Simulation summary

With r2SCAN, for the best-conducting or the mean polarisation, we obtain for TiNbN2 (space group P4/mmm) an energy of the first plasmon for the polarisation of highest conductivity or averaged over polarisations of 3.32 eV.
Calculations on bismuth-II with r2SCAN, for the best-conducting or the mean polarisation (remark: above a zero of ε1 at 4.19 eV that is too damped to count) yield an energy of the first plasmon for the polarisation of highest conductivity or averaged over polarisations of 14.93 eV.
Calculations on Al₁₁S₁₆ (space group P-4m2) with r2SCAN, for the best-conducting or the mean polarisation yield an energy of the first plasmon for the polarisation of highest conductivity or averaged over polarisations of 1.06 eV.
With r2SCAN, for the best-conducting or the mean polarisation, we obtain for MnP-type tungsten phosphide (space group Pnma) (remark: above a zero of ε1 at 0.83 eV that is too damped to count) an energy of the first plasmon for the polarisation of highest conductivity or averaged over polarisations of 23.79 eV.
Calculations on Na₂InBi₅ (space group I4/mmm) with r2SCAN, for the best-conducting or the mean polarisation yield an energy of the first plasmon for the polarisation of highest conductivity or averaged over polarisations of 12.99 eV.
With r2SCAN, for the best-conducting or the mean polarisation, we obtain for Nb₃Cr₃N (space group Fd-3m) (remark: above a zero of ε1 at 10.76 eV that is too damped to count) an energy of the first plasmon for the polarisation of highest conductivity or averaged over polarisations of 20.22 eV.
Calculations on NbSiSb (space group P4/nmm) with r2SCAN, for the best-conducting or the mean polarisation (remark: above a zero of ε1 at 0.45 eV that is too damped to count) yield an energy of the first plasmon for the polarisation of highest conductivity or averaged over polarisations of 19.16 eV.
With r2SCAN, for the best-conducting or the mean polarisation, we obtain for Zr3CdO (space group Cmcm) (remark: above a zero of ε1 at 1.23 eV that is too damped to count) an energy of the first plasmon for the polarisation of highest conductivity or averaged over polarisations of 15.08 eV.
Calculations on HfTe₂ (hafnium ditelluride) (space group P-3m1) with r2SCAN, for the best-conducting or the mean polarisation yield an energy of the first plasmon for the polarisation of highest conductivity or averaged over polarisations of 0.47 eV.
With PBEsol, for the best-conducting or the mean polarisation, we obtain for La₂ON (space group R-3m) (wavelength: 633, thickness: 10) an energy of the first plasmon for the polarisation of highest conductivity or averaged over polarisations of 1.99 eV.
Calculations on ThRhSn (space group P-62m) (wavelength: 633, thickness: 10) with r2SCAN, for the best-conducting or the mean polarisation (remark: above a zero of ε1 at 0.49 eV that is too damped to count) yield an energy of the first plasmon for the polarisation of highest conductivity or averaged over polarisations of 14.40 eV.
Calculations on BiPt₂Te₃ (space group P-3m1) (wavelength: 633, thickness: 10) with r2SCAN+rVV10, for the best-conducting or the mean polarisation yield an energy of the first plasmon for the polarisation of highest conductivity or averaged over polarisations of 18.37 eV.
With r2SCAN, for the best-conducting or the mean polarisation, we obtain for TiNb₅ (space group Cmmm) (remark: above a zero of ε1 at 2.25 eV that is too damped to count) an energy of the first plasmon for the polarisation of highest conductivity or averaged over polarisations of 10.57 eV.
Calculations on Sr₃Zn₂Bi₄ (space group C2/m) with r2SCAN, for the best-conducting or the mean polarisation (remark: above a zero of ε1 at 0.72 eV that is too damped to count) yield an energy of the first plasmon for the polarisation of highest conductivity or averaged over polarisations of 11.44 eV.
Calculations on CuMg₄O₅ (space group I4/mmm) with r2SCAN, for the best-conducting or the mean polarisation yield an energy of the first plasmon for the polarisation of highest conductivity or averaged over polarisations of 1.66 eV.
With r2SCAN, for the best-conducting or the mean polarisation, we obtain for V₆GeC₃ (space group P2₁/m) (remark: above a zero of ε1 at 1.24 eV that is too damped to count) an energy of the first plasmon for the polarisation of highest conductivity or averaged over polarisations of 22.26 eV.
Calculations on Fe₅Si₂B (space group I4/mcm) with r2SCAN, for the best-conducting or the mean polarisation (remark: above a zero of ε1 at 1.83 eV that is too damped to count) yield an energy of the first plasmon for the polarisation of highest conductivity or averaged over polarisations of 21.50 eV.
Calculations on CoSn₂ (cobalt distannide) (space group I4/mcm) with r2SCAN, for the best-conducting or the mean polarisation (remark: above a zero of ε1 at 0.59 eV that is too damped to count) yield an energy of the first plasmon for the polarisation of highest conductivity or averaged over polarisations of 15.34 eV.
With r2SCAN, for the best-conducting or the mean polarisation, we obtain for Ca3Ni2Sn7 (space group Cmmm) (remark: above a zero of ε1 at 2.19 eV that is too damped to count) an energy of the first plasmon for the polarisation of highest conductivity or averaged over polarisations of 13.52 eV.
Calculations on Mg₄Pt₂GaGe (space group P-6m2) with r2SCAN, for the best-conducting or the mean polarisation (remark: above a zero of ε1 at 3.39 eV that is too damped to count) yield an energy of the first plasmon for the polarisation of highest conductivity or averaged over polarisations of 14.85 eV.
Calculations on C14 zirconium dialuminide with r2SCAN, for the best-conducting or the mean polarisation (remark: above a zero of ε1 at 0.59 eV that is too damped to count) yield an energy of the first plasmon for the polarisation of highest conductivity or averaged over polarisations of 16.49 eV.
Calculations on CuSn₂Sb₃ (space group R3m) with r2SCAN+rVV10, for the best-conducting or the mean polarisation yield an energy of the first plasmon for the polarisation of highest conductivity or averaged over polarisations of 15.07 eV.
With PBEsol, for the best-conducting or the mean polarisation, we obtain for Ca₃N (space group P6₃/mcm) (wavelength: 1064, thickness: 10) an energy of the first plasmon for the polarisation of highest conductivity or averaged over polarisations of 1.89 eV.
With r2SCAN, for the best-conducting or the mean polarisation, we obtain for Ba2Ta15O32 (space group R-3) an energy of the first plasmon for the polarisation of highest conductivity or averaged over polarisations of 14.09 eV.